DFT results

Task: estimate the r²SCAN+rVV10 result for ClF3 on the bare p(2×2)-reconstructed Ge(100) surface with buckled dimers (coverage 0.78 per nm², reacted: split into Cl (on Ge) and 3 × F (on Ge), 3 Cl-F bonds opened).
Answer: shortest Cl(adsorbate)-Ge(surface) bond length 2.17 angstrom and shortest F(adsorbate)-Ge(surface) bond length 1.75 angstrom